Calculated properties

Within SevenNet-l3i5 (machine-learned potential), tetragonal TaNbW₄Mo₂ (P4̄m2) is found to have an elastic constant C44 of 59.82 GPa and a Poisson's ratio (Hill average) of 0.398.

Within HSE06, rhombohedral In₃Ga₃Se₈ (R3̄m) is found to have a density of states within about 0.4 eV of the Fermi level of 0.242 states/eV per atom.

monoclinic Ba₂SnSiS₆ (C2) was studied in GGA-PBEsol, where its onset of strong absorption (10 per μm) equals 2.786 eV, its reflectance at 589 nm equals 23.11 %, its refractive index at 589 nm equals 2.851, its extinction coefficient at 589 nm equals 0.030, its refractive index at 193 nm equals 2.219 and its extinction coefficient at 193 nm equals 1.937.

wurtzite InAs (P6₃mc) was studied in GFN1-xTB (tight binding), where its bulk modulus equals 53 GPa. In the lab, InAs (F-43m) shows a bulk modulus of 59.1 GPa (300 K).

Within HSE06, tetragonal Mg₄Pd₅Cu (P4/mmm) is found to have a theoretical band gap of 0.0 eV.

Within HSE06, the tetragonal Ni₂HfGe₂(100) surface (P4/nmm) (3.8 Å film) is found to have a work function of 4.4 eV.

monoclinic KAgInCl₆ (C2) was studied in PET-OMAD-S (machine-learned potential) (remark: without LO-TO splitting), where its highest zone-center phonon equals 283 cm-1.

hexagonal Sc₆NiGa₂ (P6̄2m) was studied in HSE06, where its density of states within about 0.4 eV of the Fermi level equals 0.596 states/eV per atom, its spin polarisation near the Fermi level equals 34.74 % and its largest spin moment on one atom equals 0.351 μB.